HSE03 gives the (10-10) surface of Pd6Ge2As (P-62m) (17.8 Å film) a computed bandgap of 0.00 eV.